Computed values

ZrTiPdIn in P4mm, (110)-oriented surface, 8.5-Å-thick slab; MGGAC; electronic density of states near the Fermi level (within about 0.2 eV): 1.034 states/eV per atom
TaRh$_{2}$Al in P4/mmm, (110)-oriented surface, 4.1-Å-thick slab; DFT-PBEsol; electronic density of states near the Fermi level (within about 0.2 eV): 0.768 states/eV per atom
LaRhSi in P2$_{1}$3, Sn replacing Si (Sn$_{Si}$), 1 in every 8 substituted; hybrid DFT (HSE06); electronic density of states near the Fermi level (within about 0.4 eV): 0.317 states/eV per atom
Hf3Ti3In2 in Pmm2; DFT-PBEsol; electronic density of states near the Fermi level (within about 0.4 eV): 1.005 states/eV per atom